First-principles data

compound & space group & case & method & remark & result \\
\hline
rhombohedral AlGe$_2$Se & R$\bar{3}$m & - & r²SCAN+rVV10 & - & heat of formation -0.4 eV per atom \\
Pb5Ti4O13 & Pmmn & - & HSE06 & - & calculated direct band gap 3.24 eV \\
triclinic La$_2$B$_4$O$_9$ & P$\bar{1}$ & - & r2SCAN & - & magnetic moment per atom 0.0 Bohr magnetons per atom \\
PdInSn & P42/mmc & (101) surface & r2SCAN & - & work function 4.3 eV \\
Pd2AuAl & P4/nmm & - & r2SCAN & - & magnetic moment per atom 0.0 Bohr magnetons per atom \\
triclinic AsS$_7$ & P1 & - & r²SCAN+rVV10 & - & B$_0$ 11 GPa \\
cubic Sm$_{63}$Ba & Fm$\bar{3}$m & - & r2SCAN & 4f moments left out & magnetic moment per atom 0.0 Bohr magnetons per atom \\
rhombohedral MoTe$_{15}$O$_{48}$ & R$\bar{3}$ & - & r²SCANh & - & heat of formation -1.0 eV per atom \\
cubic GaPd$_2$Mg & Fm$\bar{3}$m & - & r2SCAN & - & mean atomic volume 15 Å^3/atom \\
tetragonal ordered TaCo$_2$Ga$_{0.75}$Al$_{0.25}$ & I4/mmm & - & r2SCAN & - & calculated density 11.49 g/cc; energy above the lowest-energy combination of other phases -1 meV/atom; cohesive energy per atom 5.51 eV per atom; Fermi-level density of states 0.19 per eV per atom \\
monoclinic AlBeZn$_3$AsS$_4$ & P2$_1$ & - & r2SCAN & - & magnetic moment per atom 0.0 Bohr magnetons per atom \\
trigonal NaSr$_2$SO$_9$SeH & P3$_1$21 & - & r2SCAN & - & Wulff-shape surface energy Σγ_hkl A$_{hkl}$/ΣA_hkl 0.40 J/m^2; area fraction of the dominant facet family in the Wulff shape 46 %; flatness of the Wulff polyhedron 1; elongation of the equilibrium crystal habit 2.06; equilibrium morphology sphericity 0.87; 5 nm particle formation energy -1.924 eV per atom \\
IrGaGe & F-43m & - & r2SCAN & - & B$_0$ 149 GPa \\
Na2AgTiCl6 & P-31c & - & r2SCAN & - & calculated direct band gap 0.68 eV \\
UCo3B2 & P6/mmm & interstitial C & r2SCAN & - & E$_b$ of one added C atom -1.49 eV; relaxation volume of one C interstitial 7.7 Å^3; total magnetic moment of the cell with one extra C atom relative to the pristine cell 0.21 Bohr magnetons \\
triclinic RhAl$_7$O$_{12}$ & P$\bar{1}$ & - & HSE06 & - & heat of formation -2.8 eV per atom \\